Computed values

Task: estimate the PET-OMat-S+D3(BJ) (machine-learned potential) result for SrPbN2 [I-42d].
Answer: volume per atom 18 A^3/atom